Fe5Co3Pt2 [#123], -3% biaxial strain in the (001) plane / DFT (PBEsol) / calculated E_g 0.00 eV
La2Hf2O5Se2 [#139], at 4 GPa / DFT (PBEsol) / orientationally averaged effective hole mass (harmonic average) 0.502 m₀
Al2NP [P-4m2] / DFT (PBEsol) / cell volume per atom 14.7 Å^3/atom
Ni4Mn3SnO12 [#204] / PBE+U / formation energy -1.39 eV/atom